Computed values

[r2SCAN+SOC] orthorhombic Ga₆PSb₅ in Pmm2, no. 25, Cd-for-Ga substitution (Cd_Ga) (site 3 of 4), 1 in 24 (remark: doubtful: it includes the strain energy of another functional's geometry): substitutional energy = 0.62 eV
[TM] triclinic Al₂Au₈Mg in P1̄, no. 2, Hg-for-Al substitution (Hg_Al), 1 in 6 (remark: doubtful: it includes the strain energy of another functional's geometry): substitutional energy = 1.24 eV
[HSE06] orthorhombic CdRb₂FCl₃ in Immm, no. 71, Ba-for-Rb substitution (Ba_Rb), 1 in 10 (remark: doubtful: it includes the strain energy of another functional's geometry): substitutional energy = -0.60 eV
[PET-OMAD-S (machine-learned potential)] cubic Rh₂ZrSc in Fm3̄m, no. 225, Nb-for-Zr substitution (Nb_Zr), 1 in 8: substitutional energy = 1.28 eV
[PET-OMat-S (machine-learned potential)] 1T'-TaTe₂, Bi-for-Te substitution (Bi_Te) (site 3 of 3), 1 in 18 (remark: doubtful: it includes the strain energy of another functional's geometry): substitutional energy = 1.29 eV
[MACE-MPA-0 (machine-learned potential)] rhombohedral WNbTa₂C₃ in R3m, no. 160, Ti-for-Nb substitution (Ti_Nb), 1 in 4: substitutional energy = -0.93 eV
[PET-OMat-S (machine-learned potential)] tetragonal Co₈RhS₈ in I4/mmm, no. 139, N-for-S substitution (N_S) (5-fold site), 1 in 16: substitutional energy = 2.09 eV
[HSE06] tetragonal PdSrSi₃ in I4mm, no. 107, Sn-for-Si substitution (Sn_Si) (5-fold site), 1 in 27: substitutional energy = 0.24 eV
[SOGGA] rhombohedral SnCuAu₂ in R3m, no. 160, Pt-for-Au substitution (Pt_Au) (10-fold site), 1 in 16 (remark: doubtful: it includes the strain energy of another functional's geometry): substitutional energy = -0.40 eV
[LDA] ZrCu2Zn10 in P-1, Mg substituting for Zn (10-fold site), 1 in 20 (remark: doubtful: it includes the strain energy of another functional's geometry): substitutional energy = 0.71 eV
[LDA] orthorhombic RuC₄O₄ in Ibam, no. 72, P-for-O substitution (P_O) (site 1 of 2), 1 in 16 (remark: doubtful: it includes the strain energy of another functional's geometry): substitutional energy = 5.47 eV
[PBEsol] tetragonal In₄SbTe₃ in I4/mmm, no. 139, Br-for-Te substitution (Br_Te) (site 2 of 2), 1 in 12: substitutional energy = -0.50 eV